HSE06 on r²SCAN geometries predicts that an O atom (bonded to 1 In, 1 Ga and 1 Zn; 3.85 Å from the defect) at an O vacancy (charge 0; the missing O was bonded to 2 In, 1 Ga and 1 Zn; nearest metals Zn at 1.7 Å, Ga at 2.0 Å, In at 2.4 Å, In at 2.6 Å and Ga at 3.2 Å) in amorphous 4:1:1 indium-gallium-zinc oxide (remark: such values missed their lab check; a learned potential made the glass) has an electric quadrupole coupling constant C_Q of the O-17 nucleus of 5.26 MHz. r²SCAN with semicore states predicts that an O atom (bonded to 3 In and 1 Ga at 1.86 to 2.32 Å) in amorphous oxide of In and Ga in the atomic ratio 2:1 (pristine structure from quench run 8) (remark: such values missed their lab check; a learned potential made the glass) has an electric quadrupole coupling constant C_Q of the O-17 nucleus of -3.51 MHz.